Computed values

r2SCAN meta-GGA gives a Pt$_{2}$AuAl(201) slab in P4/mbm, no. 127 a γ$_{surf}$ of 1.48 J/m^2.
r2SCAN meta-GGA gives a NaCaBiWO$_{6}$(221) slab in Pna2$_{1}$, no. 33 a γ$_{surf}$ of 0.50 J/m^2.
r2SCAN+rVV10 gives a RbKPbSnBr$_{2}$Cl$_{4}$(01$\bar{1}$) slab in P$\bar{1}$, no. 2 a γ$_{surf}$ of 0.26 J/m^2.
r2SCAN meta-GGA gives the (20-1) surface of CoAl3 in C2/m (no spin) a γ$_{surf}$ of 1.69 J/m^2.
r2SCAN meta-GGA gives a La$_{2}$Ru(011) slab in Pnma, no. 62 a γ$_{surf}$ of 0.80 J/m^2.
r2SCAN+rVV10 predicts that the (02-21) surface of (XeF2)(TeF6) in R-3 has a γ$_{surf}$ of 0.08 J/m^2.
r2SCAN meta-GGA predicts that a thiospinel CuZr$_{2}$S$_{4}$(100) slab (another termination) has a γ$_{surf}$ of 0.67 J/m^2.
r2SCAN meta-GGA predicts that the Ca4 Ga2 O12 Pa1 Ta1 (1$\bar{1}$2) surface in P$\bar{1}$ has a γ$_{surf}$ of 1.17 J/m^2.
r2SCAN meta-GGA gives the (310) surface of Zr3NbAs4 in Pm-3m a γ$_{surf}$ of 0.92 J/m^2.
r2SCAN meta-GGA gives the (1-10) surface of Ti9N7 in P-1 a γ$_{surf}$ of 2.16 J/m^2.
r2SCAN meta-GGA predicts that the (100) surface of ZnO in P42/mnm has a γ$_{surf}$ of 0.77 J/m^2.
r2SCAN+rVV10 gives a beta′-arsenic telluride(001) slab a γ$_{surf}$ of 0.17 J/m^2.